{"formula": "H-covered Si(110)", "case": "reaction GaCl3(g) + H* → GaCl2* + HCl(g) (exchange with a surface group; the two bonds swap partners) at a surface Si atom, 1.25 nm² cell", "xc": "ωB97M-V//r2SCAN+rVV10 with a CCSD(T) cluster correction", "remark": "not checked against measurements; a higher saddle may lie on the way; other bonds change too", "activation energy from the adsorbed state [eV]": 1.76, "TS energy vs. separated reactants [eV]": 1.18, "energy barrier of the reverse surface reaction, from adsorbed products [eV]": 1.16, "overall activation energy, largest rise from any state to a later one, with desorption included [eV]": 1.76}
{"formula": "low-cristobalite SiO₂(101) with 4.9 single silanol groups per square nanometre", "case": "reaction O-SiHCl2* + NH3 → O-SiHCl(NH2)* + HCl (co-reactant's ligand exchange; following O-H* + SiHCl3 → O-SiHCl2* + HCl; the grafted Si is bonded to one O of the surface), 1.63 nm² surface cell", "xc": "ωB97M-V//r2SCAN+rVV10 with a CCSD(T) cluster correction", "remark": "r2SCAN+rVV10 missed its lab check on barriers", "activation energy from the adsorbed state [eV]": 0.51, "TS energy vs. separated reactants [eV]": -0.11, "reverse barrier (from the adsorbed state) [eV]": 0.27, "overall activation energy, largest rise from any state to a later one, with desorption included [eV]": 0.79}